First-principles data

Q: What does PBEsol give for ordered Mg0.5Zn0.5Se in Cm, No. 8?
A: The electron effective mass is 0.14 m_0.

Task: estimate the PBE result for a sheet of Sb3GaSe2Te4 (remark: doubtful).
Answer: electron effective mass 0.57 m_0

Q: What does PBE give for K2CuClBr2 in P3m1, No. 156?
A: The electron effective mass is 0.38 m_0.

Q: What does PBEsol give for ordered In0.5Ga0.25Al0.25As in Pmm2, No. 25 (-0.8% biaxial strain in the (100) plane) (remark: doubtful: the gap is so narrow that the bands may be inverted)?
A: The electron effective mass is 0.03 m_0.

Q: What does PBEsol give for a two-dimensional crystal of In5GaSe6?
A: The electron effective mass is 0.17 m_0.

Task: estimate the PBE result for M'-YTaO4 in P2/c.
Answer: electron effective mass 1.87 m_0

Q: What does PBEsol give for a two-dimensional crystal of ordered In0.5Ga0.5S0.5Se0.5 (+1% biaxial strain in its plane)?
A: The electron effective mass is 0.20 m_0.

Task: estimate the LDA result for α-BaSnP2O8 (+0.8% uniaxial strain along [001]).
Answer: electron effective mass 0.63 m_0